r²SCAN run on Sr2Ni5Si4 (C2/m) finished: plasma frequency = 3.18 eV, rms Fermi velocity = 3.69 ×10⁵ m/s, resistivity times mean free path = 19.7 ×10⁻¹⁶ Ω m², lowest plasma frequency = 1.80 eV, highest plasma frequency = 4.35 eV, resistivity times mean free path along best axis = 11.0 ×10⁻¹⁶ Ω m²
r²SCAN run on Sr3RhZn2 (Pnma) finished: plasma frequency = 2.02 eV, rms Fermi velocity = 2.84 ×10⁵ m/s, resistivity times mean free path = 37.1 ×10⁻¹⁶ Ω m², lowest plasma frequency = 1.46 eV, highest plasma frequency = 2.76 eV, resistivity times mean free path along best axis = 22.3 ×10⁻¹⁶ Ω m²
r²SCAN run on MnFe3Si4 (R3) finished: plasma frequency = 1.76 eV, rms Fermi velocity = 1.55 ×10⁵ m/s, resistivity times mean free path = 28.4 ×10⁻¹⁶ Ω m², lowest plasma frequency = 1.65 eV, highest plasma frequency = 1.81 eV, resistivity times mean free path along best axis = 26.2 ×10⁻¹⁶ Ω m²
r²SCAN run on CrZn2Al (P4/mmm) finished: plasma frequency = 4.85 eV, rms Fermi velocity = 6.88 ×10⁵ m/s, resistivity times mean free path = 14.9 ×10⁻¹⁶ Ω m², lowest plasma frequency = 3.37 eV, highest plasma frequency = 5.44 eV, resistivity times mean free path along best axis = 12.0 ×10⁻¹⁶ Ω m²
r²SCAN run on Ca2Pt4ZnAl3 (P-4m2) finished: plasma frequency = 4.07 eV, rms Fermi velocity = 5.69 ×10⁵ m/s, resistivity times mean free path = 17.7 ×10⁻¹⁶ Ω m², lowest plasma frequency = 3.74 eV, highest plasma frequency = 4.22 eV, resistivity times mean free path along best axis = 15.6 ×10⁻¹⁶ Ω m²
r²SCAN run on SrLa2Pd2 (P4/mbm) finished: plasma frequency = 2.80 eV, rms Fermi velocity = 3.33 ×10⁵ m/s, resistivity times mean free path = 22.5 ×10⁻¹⁶ Ω m², lowest plasma frequency = 2.68 eV, highest plasma frequency = 2.86 eV, resistivity times mean free path along best axis = 21.6 ×10⁻¹⁶ Ω m²
r²SCAN run on Ca3Cu4Al2 (C2/m) finished: plasma frequency = 4.13 eV, rms Fermi velocity = 5.23 ×10⁵ m/s, resistivity times mean free path = 17.1 ×10⁻¹⁶ Ω m², lowest plasma frequency = 2.56 eV, highest plasma frequency = 5.25 eV, resistivity times mean free path along best axis = 11.8 ×10⁻¹⁶ Ω m²
r²SCAN run on Mg6ZnIn (P4/mmm) finished: plasma frequency = 7.71 eV, rms Fermi velocity = 11.4 ×10⁵ m/s, resistivity times mean free path = 9.71 ×10⁻¹⁶ Ω m², lowest plasma frequency = 7.55 eV, highest plasma frequency = 7.79 eV, resistivity times mean free path along best axis = 9.46 ×10⁻¹⁶ Ω m²
r²SCAN run on ScNiC2 (P4/nmm) finished: plasma frequency = 3.94 eV, rms Fermi velocity = 3.70 ×10⁵ m/s, resistivity times mean free path = 13.3 ×10⁻¹⁶ Ω m², lowest plasma frequency = 3.92 eV, highest plasma frequency = 3.97 eV, resistivity times mean free path along best axis = 12.2 ×10⁻¹⁶ Ω m²
r2SCAN+rVV10 run on Ag2PtBr5 (Cmcm) finished: plasma frequency = 2.68 eV, rms Fermi velocity = 11.2 ×10⁵ m/s, resistivity times mean free path = 76.2 ×10⁻¹⁶ Ω m², lowest plasma frequency = 0.18 eV, highest plasma frequency = 4.64 eV, resistivity times mean free path along best axis = 25.5 ×10⁻¹⁶ Ω m²
r²SCAN run on ScCuZn3 (P2_1/m) finished: plasma frequency = 4.46 eV, rms Fermi velocity = 5.40 ×10⁵ m/s, resistivity times mean free path = 14.6 ×10⁻¹⁶ Ω m², lowest plasma frequency = 4.14 eV, highest plasma frequency = 4.76 eV, resistivity times mean free path along best axis = 13.1 ×10⁻¹⁶ Ω m²
r²SCAN run on K2Ag (P6/mmm) finished: plasma frequency = 3.54 eV, rms Fermi velocity = 6.78 ×10⁵ m/s, resistivity times mean free path = 27.0 ×10⁻¹⁶ Ω m², lowest plasma frequency = 3.46 eV, highest plasma frequency = 3.69 eV, resistivity times mean free path along best axis = 22.8 ×10⁻¹⁶ Ω m²